Computed values

| formula | system | functional | remark | log10(equilibrium coverage) of the molecularly adsorbed species at 250 °C, as a fraction of sites and with reactions neglected |
|---|---|---|---|---|
| pristine W(110) | tetrakis(dimethylamido)hafnium adsorbed on a full inhibitor layer of hexamethyldisilazane (bound by SiMe3(NHSiMe3) → Si2C6H18N* + ½ H2; 2.0 per nm²), cell footprint 1.48 nm², gas pressure set to 10 Pa | transition-state theory on r²SCAN+rVV10 | not checked against measurements; with estimated vibrations | -9.7 |